Simulation summary

When TbMoO4Cl in C2/m is calculated with r2SCAN meta-GGA, the Tb 5d PDOS per atom integrated over occupied states is 1.2, the DOS-weighted average of E − E_VBM over occupied Tb 5d states is -3.15 eV, the Mo 4d PDOS per atom integrated over occupied states is 3.4, the DOS-weighted average of E − E_VBM over occupied Mo 4d states is -4.59 eV, the O 2p PDOS per atom integrated over occupied states is 4.7 and the DOS-weighted average of E − E_VBM over occupied O 2p states is -2.90 eV.
When C15H17NO3 in P2_1 is calculated with r²SCAN + SOC, the valence-band spin-splitting energy is 0.00 meV and the spin-orbit-induced spin splitting in the conduction band is 0.00 meV.
We ran r2SCAN meta-GGA on Pd2Rh5Sc3P2 in I4/mmm and found that its atomic volume is 15.6 Å3/atom.
We ran r2SCAN meta-GGA on Mn2Ta4Si5 in Ibam and found that its intraband plasma frequency is 2.06 eV, its RMS Fermi velocity is 2.51 ×10⁵ m/s, its ρ·λ is 31.4 ×10⁻¹⁶ Ω m², its ωp,min is 1.28 eV, its ħω_p (max) is 2.37 eV and its product of resistivity and electron mean free path along the most favourable axis is 23.7 ×10⁻¹⁶ Ω m².
When Al3Ga2Ba3 in P6_3/mmc is calculated with r2SCAN meta-GGA, the Ba 5p PDOS per atom integrated over occupied states is 5.9, the Ba 5p-band center vs. EF (occupied states) is -13.94 eV, the Ga 4s PDOS per atom integrated over occupied states is 1.4, the Ga 4s-band center vs. EF (occupied states) is -5.57 eV, the Ga 4p PDOS per atom integrated over occupied states is 2.8 and the Ga 4p-band center vs. EF (occupied states) is -1.68 eV.
We ran r²SCAN+rVV10 on InAuSe2 in P-1 and found that its shear modulus G is 8.7 GPa, its modulus of elasticity is 23.7 GPa, its Poisson's ratio is 0.36, its mass per unit volume is 7.29 g/cm³, its bulk modulus is 27.0 GPa and its universal anisotropy index A^U is 9.5.
When Au2NiSr8 in C2/m is calculated with r2SCAN meta-GGA, the g(EF) is 0.67 per eV per atom.
We ran r2SCAN meta-GGA on IrCo2Zr2 in Immm and found that its mean Bader effective charge QB of Zr is 1.57 e, its mean Bader effective charge QB of Co is -0.74 e and its mean Bader effective charge QB of Ir is -1.67 e.
When Ni9Ti2Zr in R-3m is calculated with r2SCAN meta-GGA, the ⟨ε2^inter⟩ (800–2500 nm) is 38.
We ran r2SCAN meta-GGA on Ti2MoAl2 in C2/m and found that its unscreened free-carrier plasma energy ħω_p is 3.26 eV, its lowest principal unscreened plasma frequency is 2.91 eV, its lowest plasmon frequency is 18.01 eV, its percentage of solar radiation absorbed by an opaque slab is 40 %, its visible light transmittance of a 10 nm film is 18 % and its width of the hyperbolic frequency range is 0.00 eV.
When N2H8BeF4 in Pnma is calculated with r²SCAN+rVV10, the electron effective mass m* is 0.57 m_e.
When VPO4F in P-1 is calculated with r²SCAN+U, the bulk modulus K is 69 GPa.
We ran HSE06 hybrid DFT on SnMn2BiO6 in P1 and found that its calculated Eg (direct) is 2.68 eV and its calculated band-gap energy (incl. SOC) is 2.59 eV.
When Ga2Ba2Ge2As in C2/m is calculated with r2SCAN meta-GGA, the mean Bader effective charge QB of Ba is 1.28 e, the mean Bader effective charge QB of Ga is 0.05 e, the mean Bader effective charge QB of Ge is -0.62 e and the mean Bader effective charge QB of As is -1.41 e.
When low-temperature triclinic IrTe2 is calculated with r²SCAN+rVV10, the N_5d(EF) of Ir in states/(eV·Ir atom) is 0.23, the N_5s(EF) of Te in states/(eV·Te atom) is 0.010 and the N_5p(EF) of Te in states/(eV·Te atom) is 0.29.
When LaAgIn5 in P4/mmm is calculated with r2SCAN meta-GGA, the atomic volume is 25.9 Å3/atom.
When NpAgCsS3 in Cmcm is calculated with r²SCAN+rVV10, the depth of the other spin channel's band edge below the valence band maximum is 0.36 eV and the onset of opposite-spin states above the bottom of the conduction band is 0.82 eV.
When KNaSe in Pnma is calculated with r²SCAN+rVV10 shifted to the HSE06 gap, the refractive index along the a axis at 589 nm is 2.03, the refractive index for 589 nm light polarised parallel to the b-axis is 2.03 and the refractive index for 589 nm light polarised parallel to the c-axis is 2.05.
When BiMg2O6P in Cmcm is calculated with r2SCAN meta-GGA, the magnitude of CQ(Mg) is 6.39 MHz, the highest-frequency Mg NQR line is 1.85 MHz, the Vzz at the P nucleus is -1.05 ×10²¹ V/m² and the P-site field-gradient asymmetry parameter is 0.25.
We ran HSE06 hybrid DFT on TiScFe2O6 in R3 and found that its calculated band gap is 1.53 eV.
When La2MnTiS6 in P21/c is calculated with r2SCAN meta-GGA, the mean Bader effective charge QB of La is 1.96 e, the mean Bader effective charge QB of Mn is 1.29 e, the mean Bader effective charge QB of Ti is 1.88 e and the mean Bader effective charge QB of S is -1.18 e.
We ran r²SCAN+rVV10 on RbLiPm2Se4 in Cmcm and found that its formation energy is -1.98 eV atom⁻¹.
When USc3Rb4Se8 in R-3m is calculated with r²SCAN+rVV10, the intraband plasma frequency is 0.35 eV, the RMS Fermi velocity is 1.53 ×10⁵ m/s, the ρ·λ is 662 ×10⁻¹⁶ Ω m², the ωp,min is 0.21 eV, the ħω_p (max) is 0.40 eV and the product of resistivity and electron mean free path along the most favourable axis is 506 ×10⁻¹⁶ Ω m².
We ran r²SCAN+rVV10 on C8H18O4S4 in C2/c and found that its S 3p PDOS per atom integrated over occupied states is 2.9 and its DOS-weighted average of E − E_VBM over occupied S 3p states is -3.55 eV.
We ran r2SCAN meta-GGA on MoV2 in Fmmm and found that its ε′(633 nm) is -1.8 and its dielectric loss factor ε″ at 633 nm wavelength is 27.
When Ir2Mg2B in Immm is calculated with r2SCAN meta-GGA, the Bader volume averaged over Mg sites is 5.8 Å³, the Bader volume averaged over Ir sites is 26.2 Å³ and the Bader volume averaged over B sites is 8.3 Å³.
We ran r2SCAN meta-GGA on InZnSr3 in Cmcm and found that its intraband plasma frequency is 2.48 eV, its RMS Fermi velocity is 3.58 ×10⁵ m/s, its ρ·λ is 32.5 ×10⁻¹⁶ Ω m², its ωp,min is 2.30 eV, its ħω_p (max) is 2.74 eV and its product of resistivity and electron mean free path along the most favourable axis is 29.2 ×10⁻¹⁶ Ω m².
When Sc3As2P in P-3m1 is calculated with r2SCAN meta-GGA, the shortest Sc–P distance is 2.68 Å and the shortest Sc–As distance is 2.73 Å.
We ran HSE06 hybrid DFT on AcNaSe2 in I4_1/amd and found that its calculated Eg (direct) is 3.15 eV, its calculated band-gap energy (incl. SOC) is 2.95 eV and its calculated smallest same-k valence-to-conduction gap with SOC is 2.99 eV.
When Sn4Ir3MgLa2 in P-4m2 is calculated with r2SCAN meta-GGA, the Im ε_inter at ħω = 3 eV is 10 and the Im ε_inter at ħω = 5 eV is 9.5.
When MgBa2 in P4/mmm is calculated with r2SCAN meta-GGA (remark: metallic, and in good metals electrons carry most of the heat), the K/μ is 1.49, the speed of sound (longitudinal) is 2.60 km s⁻¹, the transverse speed of sound is 1.55 km s⁻¹, the average acoustic velocity is 1.71 km s⁻¹, the T_Debye is 138 K and the minimum lattice contribution to the thermal conductivity is 0.23 W/m-K.
We ran r²SCAN+rVV10 on Bi2CuPtBa in P2_1/m and found that its Ba 5p PDOS per atom integrated over occupied states is 6.0, its Ba 5p-band center vs. EF (occupied states) is -13.72 eV, its Pt 5d PDOS per atom integrated over occupied states is 9.2, its Pt 5d-band center vs. EF (occupied states) is -3.22 eV, its Cu 3d PDOS per atom integrated over occupied states is 9.8 and its Cu 3d-band center vs. EF (occupied states) is -2.75 eV.